Simulation summary

Q: What does r2SCAN+rVV10 give for amorphous Ta50Y50 oxide (remark: a learned potential made the glass; this method failed its lab check; its conductivities tend to be low)?
A: The Allen-Feldman thermal conductivity at 100 K is 0.411 W/mK, the Allen-Feldman thermal conductivity at 150 K is 0.553 W/mK, the Allen-Feldman thermal conductivity at 200 K is 0.653 W/mK, the Allen-Feldman thermal conductivity at 250 K is 0.725 W/mK, the Allen-Feldman thermal conductivity at 400 K is 0.840 W/mK and the Allen-Feldman thermal conductivity at 500 K is 0.875 W/mK.

Q: What does r2SCAN+rVV10 give for a-BAlOx (B:Al = 65:35) (remark: a learned potential made the glass; this method failed its lab check; its conductivities tend to be low)?
A: The Allen-Feldman thermal conductivity at 100 K is 0.342 W/mK, the Allen-Feldman thermal conductivity at 150 K is 0.479 W/mK, the Allen-Feldman thermal conductivity at 200 K is 0.585 W/mK, the Allen-Feldman thermal conductivity at 250 K is 0.667 W/mK, the Allen-Feldman thermal conductivity at 400 K is 0.827 W/mK and the Allen-Feldman thermal conductivity at 500 K is 0.892 W/mK.

Q: What does r2SCAN+rVV10 give for amorphous In48Ga32Sn20 oxide (remark: a learned potential made the glass; this method failed its lab check; its conductivities tend to be low)?
A: The Allen-Feldman thermal conductivity at 100 K is 0.442 W/mK, the Allen-Feldman thermal conductivity at 150 K is 0.583 W/mK, the Allen-Feldman thermal conductivity at 200 K is 0.680 W/mK, the Allen-Feldman thermal conductivity at 250 K is 0.748 W/mK, the Allen-Feldman thermal conductivity at 400 K is 0.852 W/mK and the Allen-Feldman thermal conductivity at 500 K is 0.884 W/mK.

Q: What does r2SCAN+rVV10 give for amorphous Ti85Te15 oxide (remark: a learned potential made the glass; this method failed its lab check; its conductivities tend to be low)?
A: The Allen-Feldman thermal conductivity at 600 K is 1.22 W/mK.

Q: What does r2SCAN+rVV10 give for a-Hf0.58La0.23Ta0.19O1.98 (remark: a learned potential made the glass; this method failed its lab check; its conductivities tend to be low)?
A: The Allen-Feldman thermal conductivity at 600 K is 0.898 W/mK.

Q: What does r2SCAN+rVV10 give for a-Se0.41Te0.25Ge0.24Si0.1 (remark: a learned potential made the glass; this method failed its lab check; its conductivities tend to be low)?
A: The Allen-Feldman thermal conductivity at 100 K is 0.127 W/mK, the Allen-Feldman thermal conductivity at 150 K is 0.134 W/mK, the Allen-Feldman thermal conductivity at 200 K is 0.137 W/mK, the Allen-Feldman thermal conductivity at 250 K is 0.139 W/mK, the Allen-Feldman thermal conductivity at 400 K is 0.141 W/mK and the Allen-Feldman thermal conductivity at 500 K is 0.141 W/mK.

Task: estimate the r2SCAN+rVV10 result for a-Se0.78As0.22 (remark: a learned potential made the glass; this method failed its lab check; its conductivities tend to be low).
Answer: Allen-Feldman thermal conductivity at 600 K 0.138 W/mK

Task: estimate the r2SCAN+rVV10 result for a-Te0.59As0.41 (remark: a learned potential made the glass; this method failed its lab check; its conductivities tend to be low).
Answer: Allen-Feldman thermal conductivity at 100 K 0.122 W/mK, Allen-Feldman thermal conductivity at 150 K 0.126 W/mK, Allen-Feldman thermal conductivity at 200 K 0.128 W/mK, Allen-Feldman thermal conductivity at 250 K 0.129 W/mK, Allen-Feldman thermal conductivity at 400 K 0.129 W/mK and Allen-Feldman thermal conductivity at 500 K 0.130 W/mK

Task: estimate the r2SCAN+rVV10 result for a-Ge0.5Se0.42Si0.08 (remark: a learned potential made the glass; this method failed its lab check; its conductivities tend to be low).
Answer: Allen-Feldman thermal conductivity at 600 K 0.227 W/mK

Q: What does r2SCAN+rVV10 give for a-Si0.81Y0.14Al0.05O1.41N0.33 (remark: a learned potential made the glass; this method failed its lab check; its conductivities tend to be low)?
A: The Allen-Feldman thermal conductivity at 100 K is 0.401 W/mK, the Allen-Feldman thermal conductivity at 150 K is 0.577 W/mK, the Allen-Feldman thermal conductivity at 200 K is 0.704 W/mK, the Allen-Feldman thermal conductivity at 250 K is 0.797 W/mK, the Allen-Feldman thermal conductivity at 400 K is 0.966 W/mK and the Allen-Feldman thermal conductivity at 500 K is 1.03 W/mK.

Task: estimate the r2SCAN+rVV10 result for a-Si0.92O0.08 (2.261 g/cc) (remark: a learned potential made the glass; this method failed its lab check; its conductivities tend to be low).
Answer: Allen-Feldman thermal conductivity at 100 K 0.454 W/mK, Allen-Feldman thermal conductivity at 150 K 0.596 W/mK, Allen-Feldman thermal conductivity at 200 K 0.676 W/mK, Allen-Feldman thermal conductivity at 250 K 0.723 W/mK, Allen-Feldman thermal conductivity at 400 K 0.783 W/mK and Allen-Feldman thermal conductivity at 500 K 0.799 W/mK

Task: estimate the r2SCAN+rVV10 result for amorphous Ge30Sb19Sn12Te39 (remark: a learned potential made the glass; this method failed its lab check; its conductivities tend to be low).
Answer: Allen-Feldman thermal conductivity at 100 K 0.153 W/mK, Allen-Feldman thermal conductivity at 150 K 0.159 W/mK, Allen-Feldman thermal conductivity at 200 K 0.161 W/mK, Allen-Feldman thermal conductivity at 250 K 0.163 W/mK, Allen-Feldman thermal conductivity at 400 K 0.164 W/mK and Allen-Feldman thermal conductivity at 500 K 0.164 W/mK

Task: estimate the r2SCAN+rVV10 result for a-SiBNH (atomic ratio Si:B:N:H = 36:21:16:27, 2.011 g/cc) (remark: a learned potential made the glass; this method failed its lab check; its conductivities tend to be low).
Answer: Allen-Feldman thermal conductivity at 600 K 0.723 W/mK

Task: estimate the r2SCAN+rVV10 result for amorphous Si33Ge32S35 (remark: a learned potential made the glass; this method failed its lab check; its conductivities tend to be low).
Answer: Allen-Feldman thermal conductivity at 600 K 0.308 W/mK

Task: estimate the r2SCAN+rVV10 result for amorphous silicon zirconium calcium aluminum oxynitride (Si0.64Zr0.17Ca0.1Al0.09O1.172N0.456) (remark: a learned potential made the glass; this method failed its lab check; its conductivities tend to be low).
Answer: Allen-Feldman thermal conductivity at 100 K 0.416 W/mK, Allen-Feldman thermal conductivity at 150 K 0.588 W/mK, Allen-Feldman thermal conductivity at 200 K 0.709 W/mK, Allen-Feldman thermal conductivity at 250 K 0.798 W/mK, Allen-Feldman thermal conductivity at 400 K 0.956 W/mK and Allen-Feldman thermal conductivity at 500 K 1.01 W/mK

Q: What does r2SCAN+rVV10 give for a-Hf0.54Ta0.25La0.21O2.02 (remark: a learned potential made the glass; this method failed its lab check; its conductivities tend to be low)?
A: The Allen-Feldman thermal conductivity at 600 K is 0.917 W/mK.

Task: estimate the r2SCAN+rVV10 result for a-Si0.56La0.35Sr0.09O1.74 (remark: a learned potential made the glass; this method failed its lab check; its conductivities tend to be low).
Answer: Allen-Feldman thermal conductivity at 600 K 0.729 W/mK

Q: What does r2SCAN+rVV10 give for a-HfSiOx (Hf:Si = 93:7) (remark: a learned potential made the glass; this method failed its lab check; its conductivities tend to be low)?
A: The Allen-Feldman thermal conductivity at 600 K is 0.957 W/mK.

Task: estimate the r2SCAN+rVV10 result for a-Se0.55Sb0.27As0.18 (remark: a learned potential made the glass; this method failed its lab check; its conductivities tend to be low).
Answer: Allen-Feldman thermal conductivity at 100 K 0.146 W/mK, Allen-Feldman thermal conductivity at 150 K 0.155 W/mK, Allen-Feldman thermal conductivity at 200 K 0.158 W/mK, Allen-Feldman thermal conductivity at 250 K 0.160 W/mK, Allen-Feldman thermal conductivity at 400 K 0.162 W/mK and Allen-Feldman thermal conductivity at 500 K 0.163 W/mK

Task: estimate the r2SCAN+rVV10 result for a-In0.32Sn0.28Zn0.2Zr0.2O1.64 (remark: a learned potential made the glass; this method failed its lab check; its conductivities tend to be low).
Answer: Allen-Feldman thermal conductivity at 600 K 0.979 W/mK

Q: What does r2SCAN+rVV10 give for amorphous silicon aluminum oxynitride (Si0.59Al0.41O0.77N0.683) (remark: a learned potential made the glass; this method failed its lab check; its conductivities tend to be low)?
A: The Allen-Feldman thermal conductivity at 600 K is 1.62 W/mK.

Task: estimate the r2SCAN+rVV10 result for amorphous Si95Zn5 oxide (remark: a learned potential made the glass; this method failed its lab check; its conductivities tend to be low).
Answer: Allen-Feldman thermal conductivity at 600 K 1.10 W/mK

Q: What does r2SCAN+rVV10 give for a-Se0.7Te0.25Ag0.05 (remark: a learned potential made the glass; this method failed its lab check; its conductivities tend to be low)?
A: The Allen-Feldman thermal conductivity at 100 K is 0.132 W/mK, the Allen-Feldman thermal conductivity at 150 K is 0.137 W/mK, the Allen-Feldman thermal conductivity at 200 K is 0.138 W/mK, the Allen-Feldman thermal conductivity at 250 K is 0.139 W/mK, the Allen-Feldman thermal conductivity at 400 K is 0.140 W/mK and the Allen-Feldman thermal conductivity at 500 K is 0.140 W/mK.

Task: estimate the r2SCAN+rVV10 result for a-Ti0.88Sr0.12Ox (remark: a learned potential made the glass; this method failed its lab check; its conductivities tend to be low).
Answer: Allen-Feldman thermal conductivity at 600 K 1.31 W/mK

Task: estimate the r2SCAN+rVV10 result for amorphous aluminum silicon hafnium lanthanum oxynitride (Al0.7Si0.14Hf0.09La0.07O1.256N0.239) (remark: a learned potential made the glass; this method failed its lab check; its conductivities tend to be low).
Answer: Allen-Feldman thermal conductivity at 600 K 1.35 W/mK

Task: estimate the r2SCAN+rVV10 result for amorphous In28Zn28Ga26Al18 oxide (remark: a learned potential made the glass; this method failed its lab check; its conductivities tend to be low).
Answer: Allen-Feldman thermal conductivity at 600 K 0.892 W/mK

Task: estimate the r2SCAN+rVV10 result for a-Se0.7Ge0.21As0.09 (remark: a learned potential made the glass; this method failed its lab check; its conductivities tend to be low).
Answer: Allen-Feldman thermal conductivity at 600 K 0.146 W/mK

Q: What does r2SCAN+rVV10 give for a-Se0.64Ge0.25Si0.11 (remark: a learned potential made the glass; this method failed its lab check; its conductivities tend to be low)?
A: The Allen-Feldman thermal conductivity at 600 K is 0.156 W/mK.

Q: What does r2SCAN+rVV10 give for a-Zr0.59Y0.35Ti0.06O1.82 (remark: a learned potential made the glass; this method failed its lab check; its conductivities tend to be low)?
A: The Allen-Feldman thermal conductivity at 100 K is 0.497 W/mK, the Allen-Feldman thermal conductivity at 150 K is 0.702 W/mK, the Allen-Feldman thermal conductivity at 200 K is 0.845 W/mK, the Allen-Feldman thermal conductivity at 250 K is 0.942 W/mK, the Allen-Feldman thermal conductivity at 400 K is 1.09 W/mK and the Allen-Feldman thermal conductivity at 500 K is 1.13 W/mK.

Task: estimate the r2SCAN+rVV10 result for a-Hf0.5W0.27Ba0.23O2.04 (remark: a learned potential made the glass; this method failed its lab check; its conductivities tend to be low).
Answer: Allen-Feldman thermal conductivity at 600 K 0.594 W/mK

Q: What does r2SCAN+rVV10 give for a-Lu0.5Ta0.5O2 (remark: a learned potential made the glass; this method failed its lab check; its conductivities tend to be low)?
A: The Allen-Feldman thermal conductivity at 100 K is 0.354 W/mK, the Allen-Feldman thermal conductivity at 150 K is 0.469 W/mK, the Allen-Feldman thermal conductivity at 200 K is 0.555 W/mK, the Allen-Feldman thermal conductivity at 250 K is 0.620 W/mK, the Allen-Feldman thermal conductivity at 400 K is 0.727 W/mK and the Allen-Feldman thermal conductivity at 500 K is 0.760 W/mK.

Task: estimate the r2SCAN+rVV10 result for a-Te0.34Se0.3S0.22Ge0.14 (remark: a learned potential made the glass; this method failed its lab check; its conductivities tend to be low).
Answer: Allen-Feldman thermal conductivity at 100 K 0.119 W/mK, Allen-Feldman thermal conductivity at 150 K 0.124 W/mK, Allen-Feldman thermal conductivity at 200 K 0.127 W/mK, Allen-Feldman thermal conductivity at 250 K 0.128 W/mK, Allen-Feldman thermal conductivity at 400 K 0.129 W/mK and Allen-Feldman thermal conductivity at 500 K 0.129 W/mK